Simulation summary

At the PBEsol ΔSCF on r2SCAN+rVV10 geometries level, a Si atom (in a molecule with no bond to the surface; bonded to 2 H and 2 N) of intact adsorbed SiH2(NHtBu)2 on α-cristobalite SiO2(101) with 4.9 single silanols per nm² (coverage 0.61 per nm²) (remark: not checked against measurements) shows a core-level Si 2p3/2 binding-energy shift (relative to Si bonded to 2 H and 2 N in gaseous SiH2(NHtBu)2) of 0.57 eV.

At the r2SCAN ΔSCF on r2SCAN+rVV10 geometries level, a Si atom (in F2Si; bonded to 2 F, and to 2 Si of the surface) of reacted SiF2 (inserted into a surface Si-Si bond) on Si(100)-(2×1), with one H on each dimer atom (coverage 0.85 per nm²) (remark: not checked against measurements; other products may be lower) shows a Si 2p3/2 CLS relative to Si coordinated to 2 F in an isolated SiF$_2$ molecule of -3.92 eV, an initial-state component of the Si 2p3/2 binding energy shift with respect to Si coordinated by 2 F atoms in gaseous SiF$_2$ of -0.38 eV and a Si 2p3/2 BE shift due to final-state effects, referenced to Si with 2 bonded F neighbors in SiF$_2$ vapor of -3.54 eV.

At the RPBE ΔSCF on r2SCAN+rVV10 geometries level, a Si atom (in ClSi; bonded to Cl, and to 3 Ru of the surface) of reacted SiCl2 (split into ClSi (on Ru) and Cl (on Ru)) on bare Ru(0001) (coverage 0.99 per nm²) (remark: not checked against measurements; other products may be lower) shows a shift in Si 2p3/2 core ionisation energy (binding energy plus adsorbate-free surface work function) relative to silicon attached to 2 Cl in SiCl$_2$ gas of -4.81 eV.

At the PBEsol ΔSCF on r2SCAN+rVV10 geometries level, a Si atom (in C3H9Si; bonded to 3 C, and to O of the surface) of the adsorbed product of the step SiMe3(NMe2) → SiMe3* + NMe2* on pristine (0001) facet of α-phase Al$_2$O$_3$ (surface coverage 0.73 nm⁻²) (remark: not checked against measurements; the product may have lower forms) shows a Si 2p3/2 XPS chemical shift vs. Si bonded to N and 3 C in gas-phase DMATMS of -0.49 eV.